AgTe₃ (Im3̄m) was studied in r2SCAN+rVV10, where its magnetic moment per atom equals 0.00 μB per atom.
Within HSE with exchange set by host (25% Si, 33% Ge), Ge, doped with 10^19.7 cm⁻³ Ga, grown at 800 °C (remark: an upper limit) is found to have a log₁₀ of the concentration of compensating charges in cm⁻³ of 12.
Within HSE06, CsAlS₂ (C2/c) is found to have a theoretical minimum direct band gap of 4.54 eV.
CsPtGa (P4/nmm) was studied in PBE, where its cell volume per atom equals 37.9 Å^3/atom.
Within r²SCAN, La₂Ir₂Al (C2/c) is found to have a density of 10.23 g/cm3, an energy relative to competing phases of -23 meV atom⁻¹, a cohesive energy of the solid of 6.02 eV per atom and a density of states at the Fermi level of 0.42 per eV per atom.
Within r²SCAN, TlAsSe2 (P21) is found to have a density of 5.97 g/cm3, an energy relative to competing phases of 35 meV atom⁻¹ and a cohesive energy of the solid of 2.77 eV per atom.
Ti2TcCo (Fm-3m) was studied in r²SCAN, where its density equals 7.54 g/cm3, its energy relative to competing phases equals -37 meV atom⁻¹, its cohesive energy of the solid equals 5.60 eV per atom and its density of states at the Fermi level equals 0.32 per eV per atom.
Within r2SCAN+rVV10, the (010) surface plane of marcasite-type nickel diantimonide (NSP calculation) is found to have a surface energy of 1.07 J m-2.
H3CO–Si(O)(O)–Si–Cl dimers was studied in Quantum ESPRESSO (PBE, equivalent core), where its shift in 2p binding energy of the Si atom on the right equals 0.88 eV.
In the lab, GaP (F-43m) shows a smallest direct gap of 2.89 eV (zincblende, 0 K). Within HSE06, zinc blende gallium phosphide (F4̄3m) is found to have a theoretical minimum direct band gap of 2.66 eV.
Within r²SCAN, MoRuAs₂ (P2₁/m) is found to have a density of 9.09 g/cm3, an energy relative to competing phases of 110 meV atom⁻¹, a cohesive energy of the solid of 4.66 eV per atom and a density of states at the Fermi level of 0.64 per eV per atom.
Within our DFT code (r2SCAN), a 4H-SiC sample with 10^20 aluminum impurity atoms per cubic centimeter, grown at an anion share of 0.8 and a temperature of 1800 °C is found to have a log₁₀ of the valence-band hole concentration in cm⁻³ of 19.40, a log₁₀ of the concentration of compensating charges in cm⁻³ of 15.29 and a supersaturation (μ − μ_sat) of -0.234 eV.
Ti2BBr2 (R-3m) was studied in rev-vdW-DF2, where its formation energy equals -1.04 eV per atom.
Within PBE with spin-orbit coupling, by independent particles and with the shift to HSE06's gap, at 589 nm, HgU2O7 (C2/m) (gap: HSE06, wavelength: 589, thickness: 500) is found to have a real part of the refractive index at 589 nm including spin-orbit effects (provided the direct gap exceeds the photon energy) of 2.89 and a refractive-index anisotropy Δn at 589 nm (when below the direct energy gap, including spin-orbit effects) of 0.199.
CrVO4-type indium phosphate (gap: HSE06, wavelength: 589, thickness: 500) was studied in r²SCAN, where its theoretical EP at the smallest direct gap equals 0.13 eV.
Within r²SCAN, ScPS (Pnma) is found to have a magnetic moment per atom of 0.00 μB per atom.